Simulation summary

GFN1-xTB (tight binding) run on MoWSe₄ [P6̄m2] (remark: doubtful) finished: effective mass of electrons = 1.06 mₑ
SCAN run on zinc blende indium phosphide [F4̄3m], (001)-plane biaxial strain: +1% finished: effective mass of electrons = 0.05 mₑ [observed: unstrained InP (F-43m): electron mass 0.077 m_e (at Γ)]
DFT-LDA run on Mg2ZrGeO6 [R3] finished: effective mass of electrons = 0.61 mₑ
DFT (PBE) run on AlSc₂N₃ [Immm], (001)-plane biaxial strain: +0.5% (remark: doubtful) finished: effective mass of electrons = 0.31 mₑ